Relaxed structures from a DFT study of randomly placed Sb atoms on Rh sites in Rh (Fm-3m); 2.9 per 100 lattice sites

They can include metastable forms, forms that only their symmetry keeps from distorting, and reference structures, such as a clean host or a free molecule. Many lattices were held, and may come from another functional. Learned potentials proposed many of the starting structures, and made any amorphous part.

A periodic cell (202 Rh and 6 Sb atoms), relaxed in PBEsol with the lattice free:
208
Lattice="3.7878 -9.4839 9.4835 3.784 -7.5881 -11.3798 13.2453 5.688 0.0025" pbc="T T T"
Rh 5.663 -7.551 -9.46
Rh 11.37 -5.674 -9.464
Rh 9.479 -3.765 -9.465
Rh 13.223 -3.752 -9.474
Rh 17.063 -3.771 -9.476
Rh 15.143 -1.894 -9.479
Rh 7.567 -5.616 -9.402
Rh 3.779 -7.586 -7.577
Rh 11.365 -7.591 -7.56
Rh 5.693 -5.68 -7.592
Rh 9.476 -5.68 -7.569
Rh 7.581 -3.761 -7.562
Rh 11.356 -3.781 -7.575
Rh 15.145 -3.781 -7.566
Rh 13.244 -1.891 -7.58
Rh 15.132 -0.001 -7.588
Rh 5.639 -9.493 -7.531
Rh 9.504 -9.496 -7.529
Rh 7.577 -7.562 -7.545
Rh 13.219 -5.693 -7.548
Rh 17.057 -5.715 -7.541
Rh 3.823 -5.713 -5.752
Rh 5.684 -11.396 -5.659
Rh 9.466 -11.384 -5.677
Rh 7.574 -9.485 -5.679
Rh 11.374 -9.484 -5.666
Rh 5.68 -7.598 -5.685
Rh 9.466 -7.587 -5.673
Rh 13.244 -7.591 -5.676
Rh 17.031 -7.595 -5.677
Rh 7.573 -5.683 -5.676
Rh 11.343 -5.693 -5.667
Rh 15.135 -5.696 -5.678
Rh 5.686 -3.796 -5.706
Rh 9.47 -3.796 -5.686
Rh 13.242 -3.799 -5.688
Rh 17.018 -3.804 -5.66
Rh 7.593 -1.906 -5.726
Rh 11.349 -1.902 -5.689
Rh 15.138 -1.909 -5.698
Rh 13.206 0.004 -5.72
Rh 3.816 -3.841 -3.874
Rh 5.732 -1.902 -3.855
Rh 7.586 -0.027 -3.855
Rh 9.457 -13.258 -3.795
Rh 7.566 -11.375 -3.793
Rh 11.347 -11.362 -3.786
Rh 15.146 -11.364 -3.792
Rh 5.69 -9.502 -3.787
Rh 9.471 -9.488 -3.79
Rh 13.246 -9.483 -3.786
Rh 17.036 -9.479 -3.786
Rh 3.817 -7.621 -3.783
Rh 7.575 -7.598 -3.794
Rh 11.357 -7.591 -3.78
Rh 15.137 -7.591 -3.79
Rh 18.922 -7.594 -3.78
Rh 5.689 -5.706 -3.803
Rh 9.471 -5.697 -3.79
Rh 13.246 -5.695 -3.789
Rh 17.029 -5.7 -3.782
Rh 7.578 -3.808 -3.806
Rh 11.339 -3.816 -3.79
Rh 15.136 -3.801 -3.788
Rh 9.461 -1.909 -3.798
Rh 13.213 -1.94 -3.795
Rh 11.348 -0.013 -3.794
Sb 15.124 -0.013 -3.799
Rh 13.194 1.92 -3.803
Sb 3.782 -2.024 -2.015
Rh 7.581 -17.06 -1.898
Rh 9.402 -15.096 -1.896
Rh 11.357 -13.255 -1.891
Rh 7.55 -13.24 -1.892
Rh 15.164 -13.197 -1.865
Rh 5.675 -11.38 -1.893
Rh 9.462 -11.376 -1.894
Rh 13.246 -11.366 -1.89
Rh 17.045 -11.359 -1.891
Rh 7.576 -9.488 -1.895
Rh 11.356 -9.477 -1.887
Rh 15.142 -9.475 -1.896
Rh 18.93 -9.478 -1.888
Rh 5.689 -7.604 -1.893
Rh 9.462 -7.593 -1.896
Rh 13.246 -7.586 -1.893
Rh 17.032 -7.588 -1.89
Rh 3.816 -5.724 -1.885
Rh 7.587 -5.723 -1.899
Rh 11.353 -5.7 -1.894
Rh 15.136 -5.694 -1.893
Rh 1.849 -3.827 -1.88
Rh 5.728 -3.846 -1.901
Rh 9.453 -3.805 -1.895
Rh 13.24 -3.812 -1.892
Rh 17.033 -3.805 -1.891
Rh 7.574 -1.906 -1.907
Rh 11.351 -1.942 -1.904
Rh 15.127 -1.941 -1.863
Rh 5.67 -0.026 -1.928
Rh 9.48 -0.042 -1.9
Rh 13.187 -0.034 -1.868
Rh 11.344 1.899 -1.896
Rh 13.238 3.799 -1.902
Rh 7.562 -15.152 0.009
Rh 9.457 -13.252 0.007
Rh 7.57 -11.369 0.003
Rh 11.359 -11.373 0.004
Rh 15.137 -11.338 0.019
Rh 5.676 -9.486 -0.002
Rh 9.468 -9.488 -0.001
Rh 13.249 -9.477 0.002
Rh 17.04 -9.475 0.004
Rh 3.789 -7.599 0.003
Rh 7.58 -7.603 -0.002
Rh 11.353 -7.587 -0.001
Rh 15.136 -7.584 -0.006
Rh 18.923 -7.582 0.009
Rh 5.703 -5.716 0.012
Rh 9.464 -5.695 -0.002
Rh 13.245 -5.696 0.002
Rh 17.031 -5.695 -0.006
Rh 3.783 -3.893 0.007
Rh 7.578 -3.813 0.002
Rh 11.346 -3.809 0.001
Rh 15.134 -3.818 0.012
Rh 1.93 -1.854 0.009
Rh 5.657 -1.897 0.012
Rh 9.45 -1.916 0.003
Rh 13.233 -1.929 0.005
Rh 7.558 -0.036 0.03
Rh 11.333 -0.044 -0.004
Rh 15.12 -0.035 0.001
Sb 3.794 0.245 -0.003
Rh 9.453 1.902 0.003
Rh 13.25 1.887 -0.018
Rh 5.731 1.982 0.032
Rh 11.362 3.832 -0.026
Rh 7.575 -13.269 1.89
Rh 5.673 -11.361 1.878
Rh 9.464 -11.374 1.895
Rh 13.254 -11.371 1.9
Rh 7.574 -9.482 1.89
Rh 11.358 -9.475 1.891
Rh 15.126 -9.477 1.882
Rh 5.682 -7.598 1.897
Rh 9.467 -7.586 1.892
Rh 13.245 -7.582 1.893
Rh 17.022 -7.585 1.887
Rh 3.78 -5.724 1.912
Rh 7.586 -5.719 1.893
Rh 11.356 -5.692 1.894
Rh 15.136 -5.691 1.889
Rh 1.847 -3.848 1.9
Rh 5.72 -3.85 1.908
Rh 9.461 -3.8 1.895
Rh 13.243 -3.802 1.901
Rh 17.024 -3.794 1.892
Rh 7.557 -1.931 1.918
Rh 11.347 -1.912 1.904
Rh 15.142 -1.929 1.898
Rh 13.254 -0.062 1.903
Rh 5.712 0.017 1.932
Rh 9.433 -0.04 1.906
Sb 11.354 1.897 1.915
Sb 3.786 -2.015 2.017
Rh 5.67 -13.251 3.741
Rh 7.574 -11.375 3.775
Rh 5.667 -9.486 3.777
Rh 9.471 -9.48 3.774
Rh 13.261 -9.479 3.784
Rh 3.785 -7.588 3.791
Rh 7.562 -7.58 3.766
Rh 11.361 -7.582 3.785
Rh 15.138 -7.583 3.77
Rh 5.679 -5.702 3.799
Rh 9.467 -5.684 3.78
Rh 13.249 -5.686 3.789
Rh 17.009 -5.69 3.767
Rh 7.579 -3.806 3.802
Rh 11.354 -3.78 3.782
Rh 15.136 -3.795 3.795
Rh 9.451 -1.904 3.803
Rh 13.245 -1.908 3.801
Rh 11.349 -0.037 3.835
Rh 15.134 -0.026 3.813
Rh 3.78 -3.868 3.864
Rh 5.634 -11.39 5.633
Rh 7.564 -9.46 5.639
Rh 9.443 -7.575 5.642
Rh 5.677 -7.583 5.678
Rh 13.279 -7.583 5.661
Rh 3.788 -5.718 5.719
Rh 7.572 -5.659 5.662
Rh 11.357 -5.654 5.657
Rh 15.134 -5.664 5.693
Rh 9.467 -3.786 5.688
Rh 13.252 -3.79 5.687
Rh 17.022 -3.786 5.669
Rh 11.355 -1.913 5.705
Rh 15.134 -1.899 5.693
Rh 7.575 -7.516 7.518
Rh 5.647 -9.459 7.556
Rh 3.775 -7.569 7.584
Sb 11.355 -7.588 7.571
Rh 9.444 -5.634 7.578
Rh 13.268 -5.649 7.585
Rh 15.158 -3.759 7.578

A periodic cell (202 Rh and 6 Sb atoms), relaxed in PBEsol with the lattice free:
208
Lattice="3.784 -7.5777 -11.3764 -11.3697 3.7936 -7.5932 7.5783 11.3777 -3.796" pbc="T T T"
Rh -3.79 1.907 -20.86
Rh -1.914 3.812 -20.863
Rh -0.015 5.703 -20.858
Rh -5.706 -1.872 -18.967
Rh -3.796 0.01 -18.963
Rh -1.912 1.909 -18.958
Rh -3.797 3.798 -18.972
Rh -0.015 3.798 -18.968
Rh -1.903 5.692 -18.977
Rh 5.684 5.694 -18.961
Rh -0.016 7.593 -18.977
Rh 1.869 5.701 -18.945
Rh -5.702 -3.782 -17.069
Rh -7.591 -1.892 -17.076
Rh -3.807 -1.885 -17.063
Rh -5.694 0.01 -17.074
Rh 1.891 0.011 -17.054
Rh -3.792 1.903 -17.079
Rh -0.018 1.906 -17.067
Rh 3.796 1.906 -17.053
Rh -1.903 3.8 -17.077
Rh 1.888 3.795 -17.067
Rh 5.675 3.8 -17.061
Rh -3.804 5.688 -17.088
Rh -0.016 5.686 -17.089
Rh 3.789 5.697 -17.074
Rh -1.925 7.587 -17.101
Rh 1.882 7.581 -17.089
Rh -0.025 9.485 -17.101
Rh -1.917 0.004 -17.045
Rh 1.863 9.477 -15.256
Rh -3.799 -3.791 -15.177
Rh -5.699 -1.893 -15.187
Rh -1.898 -1.877 -15.159
Rh 1.894 -1.884 -15.16
Rh -7.602 0.005 -15.206
Rh -3.798 0.008 -15.185
Rh 0.012 0.012 -15.183
Rh 3.79 0.007 -15.163
Rh -5.694 1.903 -15.196
Rh -1.901 1.907 -15.179
Rh 1.893 1.907 -15.175
Rh 5.684 1.904 -15.166
Rh -3.805 3.809 -15.206
Rh -0.01 3.791 -15.183
Rh 3.79 3.796 -15.174
Rh 7.577 3.795 -15.169
Rh -1.908 5.678 -15.206
Rh 1.887 5.662 -15.212
Rh 5.688 5.689 -15.177
Rh -3.806 7.584 -15.199
Rh -0.055 7.571 -15.233
Rh 3.808 7.591 -15.205
Rh -1.913 9.489 -15.201
Rh -0.008 -3.776 -15.148
Rh -1.917 11.453 -13.362
Rh -0.017 -5.684 -13.253
Rh -1.887 -3.787 -13.291
Rh 1.892 -3.778 -13.262
Rh -3.793 -1.916 -13.317
Rh 0.008 -1.889 -13.277
Rh 3.789 -1.873 -13.258
Rh -5.727 0.023 -13.343
Rh -1.868 0.004 -13.308
Rh 1.892 0.009 -13.278
Rh 5.685 0.009 -13.273
Rh -7.579 1.898 -13.303
Rh -3.798 1.93 -13.317
Rh 0.005 1.907 -13.283
Rh 3.791 1.903 -13.279
Rh 7.573 1.902 -13.269
Rh -5.696 3.8 -13.297
Rh -1.91 3.78 -13.308
Rh 1.896 3.797 -13.285
Rh 5.695 3.785 -13.278
Rh 9.467 3.8 -13.275
Rh -3.804 5.683 -13.296
Rh -0.029 5.663 -13.289
Rh 3.817 5.666 -13.285
Rh 7.572 5.688 -13.28
Rh -5.699 7.582 -13.297
Rh -1.912 7.552 -13.328
Sb 1.88 7.588 -13.276
Rh 5.682 7.578 -13.278
Rh -3.845 9.488 -13.341
Rh -0.005 9.511 -13.345
Sb -1.917 9.588 -11.504
Rh 3.78 -7.576 -11.374
Rh 1.884 -5.681 -11.376
Rh 0.009 -3.798 -11.376
Rh 3.789 -3.785 -11.376
Rh -1.861 -1.921 -11.386
Rh 1.894 -1.892 -11.381
Rh 5.684 -1.888 -11.375
Rh -7.593 0.009 -11.416
Sb -3.789 0.006 -11.395
Rh 0.005 0.007 -11.385
Rh 3.79 0.003 -11.387
Rh -9.485 1.929 -11.426
Rh -5.721 1.925 -11.395
Rh -1.85 1.933 -11.401
Rh 1.9 1.901 -11.384
Rh 5.677 1.903 -11.383
Rh -7.595 3.818 -11.396
Rh -3.802 3.793 -11.399
Rh 0.02 3.803 -11.385
Rh 3.794 3.795 -11.388
Rh 7.575 3.794 -11.381
Rh -1.909 5.649 -11.417
Rh 1.903 5.649 -11.36
Rh -5.703 5.694 -11.408
Rh 5.688 5.683 -11.382
Rh 9.458 5.695 -11.391
Rh -3.813 7.579 -11.398
Rh 7.571 7.589 -11.389
Rh -5.682 9.483 -11.381
Rh 1.88 9.513 -11.351
Rh -3.836 11.431 -11.395
Rh -0.003 11.407 -11.374
Rh -1.906 13.282 -11.382
Rh -0.039 7.588 -11.341
Rh 3.816 7.574 -11.339
Rh 1.895 -3.79 -9.484
Rh -3.756 -1.902 -9.46
Rh 0.007 -1.912 -9.501
Rh 3.785 -1.887 -9.491
Rh -5.717 -0.029 -9.502
Rh -1.847 0.006 -9.463
Rh 1.9 0 -9.493
Rh 5.677 0.004 -9.49
Rh -7.619 1.916 -9.532
Rh -3.763 1.935 -9.505
Rh 0.007 1.905 -9.485
Rh 3.806 1.895 -9.505
Rh -9.482 3.802 -9.485
Rh -5.71 3.811 -9.515
Rh -1.891 3.807 -9.489
Rh 1.925 3.766 -9.475
Rh 5.682 3.793 -9.494
Rh -3.833 5.648 -9.483
Rh -7.575 5.7 -9.473
Rh 0.047 5.654 -9.481
Rh 3.795 5.686 -9.481
Rh 7.571 5.693 -9.492
Rh -5.684 7.584 -9.488
Rh 1.899 7.589 -9.477
Rh 5.694 7.591 -9.475
Rh -3.807 9.484 -9.484
Rh 3.778 9.469 -9.471
Rh -1.903 11.401 -9.454
Sb -1.906 7.476 -9.363
Rh 0.017 9.492 -9.446
Rh 1.903 11.368 -9.431
Rh -0.029 13.289 -9.445
Rh -1.877 -1.912 -7.584
Rh 1.896 -1.895 -7.601
Rh -3.762 -0.03 -7.589
Rh 0.013 -0.026 -7.606
Rh 3.795 0.002 -7.599
Sb -5.67 1.907 -7.585
Rh -1.918 1.905 -7.606
Rh 1.936 1.901 -7.621
Rh 5.677 1.899 -7.598
Rh -7.616 3.821 -7.585
Rh -3.765 3.832 -7.569
Rh 0.012 3.811 -7.604
Rh 3.8 3.798 -7.588
Rh -5.701 5.686 -7.585
Rh 1.912 5.684 -7.582
Rh 5.665 5.69 -7.611
Rh 3.791 7.583 -7.586
Rh 7.558 7.598 -7.608
Rh 1.905 9.47 -7.552
Rh 5.677 9.483 -7.582
Rh -0.002 11.383 -7.573
Rh 3.795 11.371 -7.567
Rh -1.874 5.645 -7.512
Rh -3.84 7.581 -7.537
Rh 0.047 7.572 -7.529
Rh -1.895 9.514 -7.547
Rh 1.889 -3.787 -5.701
Rh 0.004 -1.891 -5.692
Rh -1.921 -0.035 -5.683
Rh 1.918 -0.02 -5.704
Sb 0.005 1.896 -5.682
Rh 3.786 1.903 -5.699
Rh -5.685 3.825 -5.659
Rh 1.93 3.826 -5.684
Rh -3.805 5.701 -5.674
Rh 0.02 5.682 -5.667
Rh 3.809 5.702 -5.685
Rh 1.921 7.583 -5.664
Rh 5.672 7.59 -5.694
Rh 3.791 9.484 -5.686
Rh 7.566 9.484 -5.686
Rh 5.682 11.377 -5.682
Rh -3.756 1.894 -5.646
Rh -1.915 3.802 -5.642
Rh -0.008 -0.017 -3.76
Rh 1.928 1.903 -3.759
Rh 3.796 3.801 -3.787
Rh 1.908 5.695 -3.781
Rh 3.795 7.588 -3.789
Rh 5.665 9.5 -3.79
Rh -1.911 1.897 -3.735
Rh 0.013 3.827 -3.745
Rh -0.003 1.9 -1.89
Rh 1.902 3.802 -1.885

A periodic cell (202 Rh and 6 Sb atoms), relaxed in PBEsol with the lattice free:
208
Lattice="-0.0057 7.5775 11.3767 -0.0045 -11.3665 7.5844 15.1705 0.0007 -0.008" pbc="T T T"
Sb 3.916 -1.895 1.779
Rh 15.164 -1.889 1.829
Rh 7.596 -1.894 1.891
Rh 11.335 -1.894 1.861
Rh 1.889 0.028 1.883
Rh 5.748 0.041 1.884
Rh 9.473 0.005 1.889
Rh 13.26 0.032 1.861
Rh 1.918 -5.689 3.795
Rh 5.722 -5.681 3.79
Rh 9.46 -5.696 3.798
Rh 13.232 -5.66 3.824
Rh 15.152 -3.862 3.798
Rh 3.819 -3.824 3.808
Rh 7.589 -3.798 3.792
Rh 11.334 -3.818 3.79
Rh 5.723 -1.896 3.818
Rh 9.474 -1.891 3.79
Sb 13.253 -1.896 3.788
Rh 3.798 0.014 3.791
Rh 7.592 0.011 3.791
Rh 11.34 0.036 3.791
Rh 15.143 0.081 3.797
Rh 1.91 1.904 3.794
Rh 5.716 1.889 3.793
Rh 9.466 1.912 3.788
Rh 13.228 1.902 3.791
Sb 1.791 -1.892 3.913
Rh 5.701 -7.573 5.686
Rh 9.458 -7.583 5.699
Rh 13.259 -7.58 5.693
Rh 1.906 -7.547 5.743
Rh 3.807 -5.686 5.713
Rh 7.582 -5.68 5.695
Rh 11.356 -5.685 5.701
Rh 15.161 -5.685 5.707
Rh 1.892 -3.837 5.747
Rh 5.699 -3.79 5.693
Rh 9.471 -3.792 5.689
Rh 13.252 -3.803 5.739
Rh 3.827 -1.898 5.718
Rh 7.596 -1.894 5.695
Rh 11.33 -1.891 5.718
Rh 1.889 0.047 5.743
Rh 5.694 -0.001 5.689
Rh 9.473 0.006 5.689
Rh 13.255 0.034 5.724
Rh 3.804 1.898 5.702
Rh 7.585 1.891 5.691
Rh 11.359 1.901 5.696
Rh 15.158 1.906 5.699
Rh 1.893 3.761 5.719
Rh 5.699 3.788 5.688
Rh 13.256 3.786 5.687
Rh 15.127 -1.89 5.789
Rh 11.356 -11.364 7.578
Rh 1.89 -9.479 7.56
Rh 5.709 -9.461 7.587
Rh 9.478 -9.47 7.579
Rh 13.246 -9.461 7.575
Rh 3.805 -7.576 7.583
Rh 7.589 -7.572 7.577
Rh 11.358 -7.578 7.579
Rh 15.155 -7.579 7.579
Rh 1.893 -5.685 7.627
Rh 5.706 -5.682 7.575
Rh 9.473 -5.683 7.586
Rh 13.246 -5.697 7.585
Rh 3.805 -3.792 7.593
Rh 7.587 -3.793 7.586
Rh 11.349 -3.794 7.591
Rh 15.158 -3.793 7.598
Rh 1.911 -1.879 7.594
Rh 5.702 -1.896 7.591
Rh 9.456 -1.895 7.595
Rh 13.234 -1.895 7.614
Rh 3.804 0.007 7.589
Rh 7.585 0.002 7.582
Rh 11.358 0.007 7.589
Rh 15.154 0.014 7.598
Rh 1.889 1.902 7.611
Rh 5.696 1.891 7.573
Rh 9.474 1.899 7.576
Rh 13.265 1.914 7.593
Rh 3.802 3.786 7.581
Rh 7.589 3.786 7.57
Rh 11.366 3.793 7.575
Rh 15.16 3.796 7.578
Rh 7.617 5.682 9.445
Rh 3.799 -9.475 9.47
Rh 11.359 -9.466 9.464
Rh 15.147 -9.463 9.461
Rh 7.599 -9.45 9.468
Rh 1.893 -7.61 9.451
Rh 5.695 -7.58 9.474
Rh 9.472 -7.571 9.476
Rh 13.259 -7.582 9.471
Rh 3.832 -5.686 9.462
Rh 7.579 -5.683 9.48
Rh 11.364 -5.691 9.479
Rh 15.129 -5.693 9.456
Rh 1.895 -3.767 9.457
Rh 5.696 -3.789 9.476
Rh 9.47 -3.794 9.482
Rh 13.254 -3.807 9.461
Rh 3.8 -1.893 9.474
Rh 7.578 -1.896 9.472
Rh 11.354 -1.897 9.469
Rh 15.162 -1.895 9.467
Rh 1.91 0.007 9.468
Rh 5.694 0.002 9.472
Rh 9.458 0.004 9.464
Rh 13.26 0.01 9.474
Rh -0.006 1.905 9.479
Rh 3.807 1.879 9.456
Rh 7.582 1.896 9.47
Rh 11.36 1.9 9.469
Rh 1.89 3.781 9.47
Rh 5.701 3.778 9.463
Rh 9.48 3.782 9.467
Rh 13.261 3.795 9.462
Rh 3.794 5.679 9.469
Rh 11.368 5.683 9.48
Rh 15.15 5.683 9.463
Rh 13.238 -1.912 11.329
Rh 0.024 -0.001 11.331
Rh 11.337 -0.003 11.34
Rh 1.894 1.904 11.349
Rh 13.264 1.913 11.327
Rh 3.81 3.744 11.313
Rh 1.882 5.679 11.333
Rh 5.758 5.685 11.297
Rh 9.461 5.685 11.346
Rh 3.823 -7.618 11.378
Rh 7.58 -7.581 11.377
Rh 11.366 -7.579 11.374
Rh 15.126 -7.615 11.373
Sb 1.894 -5.701 11.37
Rh 5.691 -5.689 11.374
Rh 9.471 -5.688 11.368
Rh 13.259 -5.684 11.369
Rh 3.833 -3.76 11.37
Rh 7.579 -3.785 11.372
Rh 11.36 -3.796 11.368
Rh 15.128 -3.771 11.36
Rh 1.898 -1.895 11.366
Rh 5.715 -1.88 11.357
Rh 9.47 -1.902 11.366
Rh 3.799 0.003 11.365
Rh 7.585 -0.003 11.367
Rh 5.695 1.885 11.363
Rh 9.473 1.895 11.361
Rh -0.004 3.789 11.369
Rh 7.59 3.782 11.357
Rh 11.358 3.79 11.363
Rh 13.252 5.684 11.353
Rh 3.826 -1.887 13.242
Rh 15.155 -1.92 13.227
Rh 1.896 0.033 13.237
Rh 13.259 3.758 13.233
Rh 9.473 -7.574 13.266
Rh 3.826 -5.691 13.293
Rh 7.584 -5.681 13.26
Rh 11.362 -5.681 13.266
Rh 15.124 -5.69 13.288
Rh 1.902 -3.805 13.265
Rh 5.696 -3.788 13.269
Rh 9.46 -3.802 13.265
Rh 13.253 -3.794 13.264
Rh 7.582 -1.895 13.272
Rh 11.334 -1.922 13.268
Rh 5.693 0.007 13.261
Rh 9.47 -0.006 13.265
Sb 13.27 0.008 13.267
Rh 0.017 1.915 13.259
Rh 3.796 1.9 13.263
Rh 7.602 1.875 13.256
Rh 11.331 1.915 13.258
Rh 5.737 3.747 13.255
Rh 1.918 3.806 13.275
Rh 9.454 3.798 13.261
Rh 1.889 -5.687 15.169
Rh 5.716 -5.697 15.179
Rh 9.477 -5.683 15.16
Rh 13.235 -5.695 15.178
Rh 3.825 -3.814 15.166
Rh 7.581 -3.789 15.158
Rh 11.361 -3.792 15.163
Rh 15.124 -3.818 15.162
Sb 1.887 -1.882 15.162
Rh 5.689 -1.887 15.157
Rh 9.469 -1.898 15.165
Rh 13.259 -1.924 15.186
Rh -0.007 0.038 15.213
Rh 3.822 0.042 15.166
Rh 7.58 0.002 15.165
Rh 11.333 -0.001 15.197
Rh 5.7 -3.783 17.05
Rh 1.886 -3.802 17.075
Rh 9.475 -3.781 17.052
Rh 13.251 -3.798 17.075
Rh 3.823 -1.875 17.061
Rh 7.575 -1.895 17.057
Rh 11.358 -1.9 17.061
Rh 15.124 -1.898 17.087
Rh 7.591 -3.779 18.945
Rh 15.153 -3.788 18.95
Rh 3.802 -3.747 18.909
